Calculated properties

[NiF3(H2O)3]⁻(aq), octahedral structure, 2S + 1 = 3 by B3LYP-D4/C-PCM with no outer waters => shortest Ni–F bond length 1.985 Å, maximum Ni–F bond length 2.005 Å, length of the shortest Ni–OH₂ bond 2.155 Å, Ni–H2O bond length (max) 2.183 Å